HfMoN<sub>2</sub> [P-6m2, hexagonal], (11-20) slab, t<sub>film</sub> = 5.9 Å / PBEsol / density of states within about 0.2 eV of the Fermi energy: 0.615 states/eV per atom
MoP [P6<sub>3</sub>/mmc, hexagonal], (10-10) slab, t<sub>film</sub> = 8.3 Å / PBEsol / density of states within about 0.2 eV of the Fermi energy: 0.640 states/eV per atom
Ta<sub>2</sub>W<sub>2</sub>CN<sub>3</sub> [P3m1, trigonal], (11-20) slab, t<sub>film</sub> = 7.3 Å / PBE / density of states within about 0.2 eV of the Fermi energy: 0.438 states/eV per atom
Ag [R-3m], (0001) surface, 4.7 Å film / PBEsol / density of states within about 0.2 eV of the Fermi energy: 0.291 states/eV per atom
MnS<sub>2</sub> [Pa-3, cubic], (001) slab, t<sub>film</sub> = 5.4 Å / PBE (remark: doubtful) / density of states within about 0.2 eV of the Fermi energy: 0.142 states/eV per atom / spin polarisation in the vicinity of the Fermi level: -99.46 %
PtBi<sub>2</sub> [I4/mmm, tetragonal], (100) slab, t<sub>film</sub> = 5.1 Å / PBE / density of states within about 0.2 eV of the Fermi energy: 0.513 states/eV per atom
PdNi [P-3m1, trigonal], (10-10) slab, t<sub>film</sub> = 4.6 Å / PBEsol / density of states within about 0.2 eV of the Fermi energy: 1.905 states/eV per atom / spin polarisation in the vicinity of the Fermi level: -69.73 % / largest on-site spin moment: 0.820 μB
hR3-CaSi<sub>2</sub> / r2SCAN / density of states within about 0.2 eV of the Fermi energy: 0.238 states/eV per atom / mean carrier speed at the Fermi energy: 3.892 10⁵ m/s
MgZr<sub>3</sub> [Pm-3m, cubic], (111) slab, t<sub>film</sub> = 7.7 Å / PBEsol / density of states within about 0.2 eV of the Fermi energy: 1.643 states/eV per atom
CoFe [Pm-3m, cubic], (110) slab, t<sub>film</sub> = 5.9 Å / PBE / density of states within about 0.2 eV of the Fermi energy: 0.707 states/eV per atom / spin polarisation in the vicinity of the Fermi level: -60.30 % / largest on-site spin moment: 2.843 μB
ScHfRu2 [P4/mmm], (110) surface, 4.6 Å film / PBE / density of states within about 0.2 eV of the Fermi energy: 1.055 states/eV per atom
Mo2N [R-3m] / PBE / density of states within about 0.2 eV of the Fermi energy: 0.557 states/eV per atom / mean carrier speed at the Fermi energy: 4.167 10⁵ m/s
ThCr2Si2-type BaCo<sub>2</sub>As<sub>2</sub> [I4/mmm, tetragonal], (101) slab, t<sub>film</sub> = 3.8 Å / LDA / density of states within about 0.2 eV of the Fermi energy: 1.022 states/eV per atom / spin polarisation in the vicinity of the Fermi level: -59.32 % / largest on-site spin moment: 0.793 μB
CdO, thin film exposing the (001) face, approximately 12 Å thick / PBEsol (remark: doubtful) / density of states within about 0.2 eV of the Fermi energy: 0.060 states/eV per atom
delta-TiN, (001) slab, t<sub>film</sub> = 12.8 Å / PBE / density of states within about 0.2 eV of the Fermi energy: 0.372 states/eV per atom
PdAu [Pm-3m], (110) surface, 6.8 Å film / LDA (remark: doubtful) / density of states within about 0.2 eV of the Fermi energy: 0.798 states/eV per atom
AgSe [F-43m, cubic], (110) slab, t<sub>film</sub> = 12.4 Å / PBEsol / density of states within about 0.2 eV of the Fermi energy: 0.914 states/eV per atom
TaB, thin film exposing the (001) face, approximately 8 Å thick / r2SCAN / density of states within about 0.2 eV of the Fermi energy: 0.218 states/eV per atom
TiNbN<sub>2</sub> [I4<sub>1</sub>/amd, tetragonal], (001) slab, t<sub>film</sub> = 8.6 Å / PBEsol / density of states within about 0.2 eV of the Fermi energy: 0.510 states/eV per atom
ordered NiGa<sub>0.5</sub>Al<sub>0.5</sub> [Fm-3m, cubic] / WC / density of states within about 0.2 eV of the Fermi energy: 0.422 states/eV per atom / mean carrier speed at the Fermi energy: 7.181 10⁵ m/s
Au<sub>3</sub>In<sub>2</sub>Bi [C2/m, monoclinic], (010) slab, t<sub>film</sub> = 10.8 Å / PBE / density of states within about 0.2 eV of the Fermi energy: 0.368 states/eV per atom
RuCoAl<sub>2</sub> [P4/mmm, tetragonal], (110) slab, t<sub>film</sub> = 4.1 Å / PBE / density of states within about 0.2 eV of the Fermi energy: 1.427 states/eV per atom
ZrTi5N6 [C2/m], (010) surface, 9.2 Å film / LDA / density of states within about 0.2 eV of the Fermi energy: 0.376 states/eV per atom
Ni<sub>3</sub>Sn<sub>4</sub> [C2/m, monoclinic], (110) slab, t<sub>film</sub> = 11.6 Å / PBE / density of states within about 0.2 eV of the Fermi energy: 0.642 states/eV per atom
AlCu [R-3m, rhombohedral] / r2SCAN / density of states within about 0.2 eV of the Fermi energy: 0.294 states/eV per atom / mean carrier speed at the Fermi energy: 9.710 10⁵ m/s
TaC, (110) film, about 8 Å thick / PBEsol / density of states within about 0.2 eV of the Fermi energy: 0.350 states/eV per atom
Mo [Im-3m], (111) surface, 6.4 Å film / LDA (VWN) / density of states within about 0.2 eV of the Fermi energy: 1.102 states/eV per atom
BaSi [Cmcm, orthorhombic], (001) slab, t<sub>film</sub> = 8.3 Å / SCAN / density of states within about 0.2 eV of the Fermi energy: 0.914 states/eV per atom
LaCo2B2 [I4/mmm], (100) surface, 3.6 Å film / PBE / density of states within about 0.2 eV of the Fermi energy: 0.519 states/eV per atom
ordered Hf<sub>0.5</sub>Zr<sub>0.5</sub>N [P-6m2, hexagonal], (11-20) slab, t<sub>film</sub> = 7.9 Å / PBE / density of states within about 0.2 eV of the Fermi energy: 0.541 states/eV per atom
FeNiB<sub>2</sub> [Amm2, orthorhombic], (010) slab, t<sub>film</sub> = 8.4 Å / BLYP / density of states within about 0.2 eV of the Fermi energy: 0.551 states/eV per atom / spin polarisation in the vicinity of the Fermi level: -21.89 % / largest on-site spin moment: 1.752 μB
C49 TiSi2 [Cmcm] / PBEsol / density of states within about 0.2 eV of the Fermi energy: 0.270 states/eV per atom